Sr2RuTaO6 (space group Fm-3m) was studied in r2SCAN meta-GGA, where its calculated energy gap equals 0.00 eV.